First-principles data

Compound, System, Method, Remark, O 1s core-electron binding energy (CEBE) relative to vacuum after calibration to a single measured line [eV], O 1s relative binding energy (substrate line set to zero) [eV]
amorphous SiO2 with 2.1 OSiMe3 and 2.1 OH per nm², surface O atom (bonded to 2 Si; 4.9 Å below the surface's top heavy atom; one of 17 alike), PBEsol ΔSCF on r²SCAN+rVV10 geometries, "its lab check passed, but had no case like this; one small patch, and a learned potential made the glass; the surface is metastable, as it has a lower form", 537.45, -0.09